Computed values

- LaRuIrGa₂ (No. 119): DFT (PBEsol) formation energy -0.58 eV/atom
- Hf8FeCoZn2 (I4/mmm): DFT-LDA magnetic moment 0.06 μB/atom
- RaMnSbF (101) (No. 129), 8.2-Å-thick slab: r2SCAN meta-GGA (remark: not the ground state; doubtful) surface energy 0.58 J/m2
- HBiSe₂O₆ (No. 36), V_{O}⁰ (site 3 of 4), 60-site supercell, all Δμ = 0 relative to the elemental phases: r2SCAN+D3(BJ) (remark: doubtful: it includes the strain energy of another functional's geometry) formation energy 2.55 eV
- Hf2Ir2CoNiAl2 (P-4m2): PBEsol+DMFT largest lasting moment of a d shell in the paramagnet 0.705 μB, largest instantaneous moment of a d shell 1.518 μB
- ScIn3GaN5 (R3m), (11-20) surface, 3.4 Å film: rMS-RPBEl ionization potential 4.58 eV
- HfTi₄N₄ (No. 87), V_{Ti}⁰, 36-site supercell, all Δμ = 0 relative to the elemental phases: PET-OMAD-S (machine-learned potential) formation energy 3.95 eV
- CsAgCl₃ (No. 139), V_{Ag}⁰ (4-fold site), 40-site supercell, all Δμ = 0 relative to the elemental phases: HSE06 hybrid DFT (remark: doubtful: it includes the strain energy of another functional's geometry) formation energy 1.78 eV
- SrLaPt₂P₂ (No. 164): MS1 density of states within about 0.4 eV of the Fermi level 0.301 states/eV per atom
- Zr2Sn3S5Se5 (Cm): HISS calculated smallest direct gap 1.567 eV
- V4InC2As (P-6m2): r2SCAN+rVV10 density of states within about 0.4 eV of the Fermi level 0.595 states/eV per atom
- NiCu7 (P2/m), neutral Cu vacancy (site 3 of 5), 32-atom cell: r2SCAN meta-GGA density of states within about 0.4 eV of the Fermi level 0.456 states/eV per atom
- plumbic oxide (100) (No. 62), 8.1-Å-thick slab: HSEsol+SOC (remark: doubtful: it includes the strain energy of another functional's geometry) surface energy 0.64 J/m2
- Yb₃Co (100) (No. 62), 10.7-Å-thick slab: r2SCAN meta-GGA (remark: doubtful) density of states within about 0.2 eV of the Fermi level 7.435 states/eV per atom
- YBiO₃ (0001) (No. 148), 9.8-Å-thick slab: HSE06 hybrid DFT mean distance to the nearest neighbour 2.202 Å, distance between the film's outermost nuclei 7.526 Å, shortest distance between two atoms 2.122 Å
- RhNbSe₂Te₂ (No. 6), Sb_{Se} (next to 2 Nb and 1 Rh), 1/8 substitution: MVS density of states within about 0.4 eV of the Fermi level 0.249 states/eV per atom
- TiTa2W4 (C2/m): optPBE-vdW density of states within about 0.2 eV of the Fermi level 0.797 states/eV per atom
- CdHgTe₂ (No. 156), Tl_{Hg}, 1/9 substitution: HSE06 hybrid DFT (remark: doubtful) net spin moment of the cell 1 μB
- Cu₂Al₂S₃Se (No. 5), Mn_{Cu}, 1/8 substitution: r2SCAN+rVV10 substitution energy 0.67 eV
- MnCoGe (10-10) (No. 194), 3.5-Å-thick slab: r2SCAN meta-GGA (remark: doubtful) work function 4.32 eV
- NbAuSe2 (P63/mmc), (11-20) surface, 8.5 Å film: HSE06 hybrid DFT (remark: doubtful) work function 4.38 eV
- Ru₄Co₅ (No. 139): DFT (PBEsol) magnetic moment 0.12 μB/atom
- InSn2Te3 (P-3m1), (11-20) surface, 6.6 Å film: MS1 (remark: doubtful: it includes the strain energy of another functional's geometry) surface energy 0.35 J/m2
- Np (P4/nmm): r2SCAN+SOC (remark: doubtful) mean Fermi velocity 1.872 10⁵ m/s
- K₂AuSb (No. 63), V_{Sb}⁰, 32-site supercell, all Δμ = 0 relative to the elemental phases: HSE06 hybrid DFT (remark: doubtful: it includes the strain energy of another functional's geometry) formation energy 3.01 eV
- Sc₂AuAl₃ (10-10) (No. 194), 13.9-Å-thick slab: r2SCAN+SOC work function 3.61 eV
- Ir₆Te₃S (No. 146): r2SCAN meta-GGA formation energy 0.19 eV/atom
- GeSi₄O₁₀ (No. 22), Ge_{Si}⁰, 30-site supercell, all Δμ = 0 relative to the elemental phases: r2SCAN meta-GGA formation energy 3.94 eV
- Zr5MoRh4 (P4/mmm), (110) surface, 9.3 Å film: rMS-RPBEl (remark: doubtful) density of states within about 0.2 eV of the Fermi level 0.752 states/eV per atom
- CoNi₃Cu₂ (110) (No. 99), 7.0-Å-thick slab: r2SCAN meta-GGA magnetic moment 0.67 μB/atom
- Cd2Hg2STe3 (R3m): DFT (PBEsol) lowest optical phonon at the zone centre (negative if imaginary) 18.03 cm⁻¹
- Ba₂Au (No. 141): SG4 density of states within about 0.4 eV of the Fermi level 0.878 states/eV per atom